First-principles data

formula & case & functional & remark & result \\
\hline
Ru(0001), with a quarter layer of O in hcp hollows (2×2) & C atom (in C3H7ClSi; bonded to 3 H and C) of reacted Si(nPr)Cl3 (split into C3H7ClSi (on O and Ru) and 2 × Cl (on Ru)), coverage 0.99 per nm² & r²SCAN on r²SCAN+rVV10 geometries & other products may be lower; the hole is probably overscreened in this small cell; a charge-transfer final state, so the main line may lie higher & Bader charge on C in the core-hole state, including the charge of the hole -1.09 e; extra electrons in the adsorbate's Bader volumes with the core hole relative to the ground state (overestimate of charge transfer) 0.64 \\
(101) surface of α-cristobalite SiO$_{2}$ with a single-silanol density of 4.9 nm⁻² & C atom (in C2H7NSi; bonded to 3 H and N; one of 2 alike) of the adsorbed product of the step O-SiH(NMe2)2* + H → O-SiH(NMe2)* + HNMe2 (earlier: SiH(NMe2)3 binds at O-H and loses NMe2 as HNMe2), θ = 0.61 nm⁻² & r²SCAN on r²SCAN+rVV10 geometries & the product may have lower forms & ground-state Bader charge of C 0.30 e; Bader charge on C in the core-hole state, including the charge of the hole -0.78 e; extra electrons in the adsorbate's Bader volumes with the core hole relative to the ground state (overestimate of charge transfer) 0.09; spread of the C 1s initial-state shifts across like atoms (highest minus lowest) 0.27 eV \\